Formula	Symmetry	System	Theory	Remark	Result
monoclinic HfO2	P21/c	Ca on Hf's site next to S on O's site, in its lowest form at each charge	HSE06	not checked against measurements	lowest eigenvalue of the elastic dipole tensor in charge state 0 (positive for lattice expansion) 12.7 eV; middle principal value of the elastic dipole tensor Pij at q = 0 (positive = expands the crystal) 17.8 eV; largest principal value of the elastic dipole tensor in charge state 0 (positive for lattice expansion) 30.6 eV
ZnSe	-	Cu_{Zn}, in its lowest form at each charge	r²SCAN	not checked against measurements	lowest eigenvalue of the elastic dipole tensor in charge state 0 (positive for lattice expansion) -3.7 eV; middle principal value of the elastic dipole tensor Pij at q = 0 (positive = expands the crystal) -0.7 eV; largest principal value of the elastic dipole tensor in charge state 0 (positive for lattice expansion) -0.7 eV
monoclinic ZrO2	-	Si_{Zr}–Ge_{Zr} center, in its lowest form at each charge	HSE06	not checked against measurements	lowest eigenvalue of the elastic dipole tensor in charge state 0 (positive for lattice expansion) -18.3 eV; middle principal value of the elastic dipole tensor Pij at q = 0 (positive = expands the crystal) -5.1 eV; largest principal value of the elastic dipole tensor in charge state 0 (positive for lattice expansion) 1.5 eV
theta-Al2O3	-	F_{O}–F_{O} center, in its lowest form at each charge	r²SCAN	not checked against measurements	lowest eigenvalue of the elastic dipole tensor in charge state 0 (positive for lattice expansion) 3.5 eV; middle principal value of the elastic dipole tensor Pij at q = 0 (positive = expands the crystal) 8.7 eV; largest principal value of the elastic dipole tensor in charge state 0 (positive for lattice expansion) 11.2 eV
β-SiC	-	v_{Si}–Te_{Si} center, in the lowest form on its migration path	DD-r²SCAN	a rival form or path lies close; not checked against measurements	minimum principal component of the elastic dipole tensor, charge state +1, Fermi level at the valence band maximum (positive for expansion) -24.7 eV; middle eigenvalue of the elastic dipole tensor, charge state +1, EF at the valence band maximum (positive for lattice expansion) 4.1 eV; P_max(q = +1, EF = E_VBM), largest eigenvalue of the elastic dipole tensor (positive = expansion) 13.2 eV
rutile SnO2	P42/mnm, #136	S_{O}, in its lowest form at each charge	r²SCAN	not checked against measurements	lowest eigenvalue of the elastic dipole tensor in charge state 0 (positive for lattice expansion) 4.9 eV; middle principal value of the elastic dipole tensor Pij at q = 0 (positive = expands the crystal) 17.7 eV; largest principal value of the elastic dipole tensor in charge state 0 (positive for lattice expansion) 27.8 eV
GaAs	-	Ta_{Ga}, in its lowest form at each charge	DD-r²SCAN	-	minimum principal component of the elastic dipole tensor, charge state +1, Fermi level at the valence band maximum (positive for expansion) 3.0 eV; middle eigenvalue of the elastic dipole tensor, charge state +1, EF at the valence band maximum (positive for lattice expansion) 4.9 eV; P_max(q = +1, EF = E_VBM), largest eigenvalue of the elastic dipole tensor (positive = expansion) 4.9 eV
monoclinic Ga2O3	-	Li_{Ga}–Hf_{Ga} center, in its lowest form at each charge	r²SCAN	not checked against measurements	minimum principal component of the elastic dipole tensor, charge state -1, Fermi level at the valence band maximum (positive for expansion) 10.8 eV; middle eigenvalue of the elastic dipole tensor, charge state -1, EF at the valence band maximum (positive for lattice expansion) 11.2 eV; P_max(q = -1, EF = E_VBM), largest eigenvalue of the elastic dipole tensor (positive = expansion) 12.7 eV